Calculated properties

Co-Cu-Al compound Co2CuAl2 in I4/mmm by vdW-DF2 => density of states within about 0.2 eV of the Fermi level 0.766 states/eV per atom, spin polarisation near the Fermi level -57.70 %, largest spin moment on one atom 1.228 μB
titanium gallium carbide Ti6Ga2C in P4/mmm, W_Ti defect (12-fold site), on 1 of 24 sublattice sites by DFT (r2SCAN) => substitution energy 0.5 eV
gold antimonide Au3Sb2 in P-3m1, (11-20) face, slab thickness = 9.9 Å by PBEsol+D3(BJ) (remark: doubtful) => density of states within about 0.2 eV of the Fermi level 0.421 states/eV per atom
Ag-Cu compound AgCu2 in I4/mmm, V_Cu⁰ defect, supercell size: 27 atoms, chemical potential limit: Cu-rich by OFR2 (remark: doubtful: it includes the strain energy of another functional's geometry) => formation energy 0.8 eV
(0001)-oriented Au surface in R-3m, slab thickness = 7.1 Å by r²SCAN+SOC => surface energy 0.9 J/m2; vs expt.: Au (fcc, Fm-3m): mean surface energy = 1.4 J/m²
Hf-Ti-Al compound Hf2Ti2Al3 in Cmmm, V_Hf⁰ defect, supercell of 28 atoms by DFT (PBEsol) => density of states within about 0.4 eV of the Fermi level 0.734 states/eV per atom
NbNiSn in P63/mmc, Zn substituting for Sn, 1 in 12 by DFT (PBEsol) => density of states within about 0.4 eV of the Fermi level 0.833 states/eV per atom
NbVRu2 in P4/mmm, (110) surface, 4.1 Å film by DFT (r2SCAN) => surface energy 2.7 J/m2
Sc3AgIn2 in P4/mmm by DFT (PBEsol) => bulk modulus 79 GPa
magnesium iridium rhodium germanide Mg4IrRhGe2 in P-6m2, (11-20) face, slab thickness = 4.3 Å by DFT (PBEsol) => work function 3.9 eV
Ir-Ni compound Ir2Ni in Pnma, (0 0 1) face, slab thickness = 7.9 Å by PET-OMat-S (machine-learned potential) => surface energy 2.3 J/m2
Cu-Sn compound Cu7Sn in Fm-3m, Cu_Sn⁰ defect, supercell of 32 atoms by DFT (r2SCAN) => mean outward shift of the defect site's first shell of neighbours -0.079 Å, largest shift of a host atom 0.079 Å